Simulation summary

[HSE06+D3(BJ)] AgNCO [P2₁/m], O-site H (H_{O}), 1/8 substitution (remark: doubtful: it includes the strain energy of another functional's geometry): substitution energy = 1.70 eV
[DFT-HSE06] CoYSi [P4/nmm], Y-site Ti (Ti_{Y}), 1/8 substitution: substitution energy = 0.86 eV
[DFT-PBEsol] Pd₄Ti₃ [R3̄], Pd-site Co (Co_{Pd}) (8-fold site), 1/16 substitution: substitution energy = 0.19 eV
[DFT-PBEsol] rutile lead dioxide, Pb-site Nb (Nb_{Pb}), 1/8 substitution: substitution energy = -6.43 eV
[SCAN+rVV10] TlCsBr₂ [R3̄m], Br-site S (S_{Br}), 1/14 substitution (remark: doubtful: it includes the strain energy of another functional's geometry): substitution energy = 2.84 eV
[r2SCAN+SOC] Sn₂Ca₅Sb [Fmmm], Sn-site Pb (Pb_{Sn}), 1/8 substitution (remark: doubtful: it includes the strain energy of another functional's geometry): substitution energy = 0.17 eV
[DFT-r2SCAN] Zn₃Hf₃N [Fd3̄m], Zn-site Fe (Fe_{Zn}) (6-fold site), 1/12 substitution (remark: doubtful): substitution energy = 0.53 eV
[PET-OMat-S (machine-learned potential)] L12 trinickel silicide, Ni-site Mg (Mg_{Ni}), 1/24 substitution: substitution energy = 0.73 eV
[DFT-PBEsol] Ga₃InZn₄Ca₂ [P4̄m2], In-site Mg (Mg_{In}), 1/4 substitution (remark: doubtful): substitution energy = 0.08 eV
[DFT-r2SCAN] half-Heusler PtTiGe [F4̄3m], Ge-site Pd (Pd_{Ge}), 1/8 substitution: substitution energy = 2.56 eV
[DFT-r2SCAN] MgPt5Pd2 [C2/m], In substituting for Pd, 1 in 8 (remark: doubtful): substitution energy = -1.46 eV
[DFT-PBEsol] Al₆Co₃RhRu₂ [P1], Co-site Mn (Mn_{Co}) (site 1 of 3), 1/9 substitution: substitution energy = 0.77 eV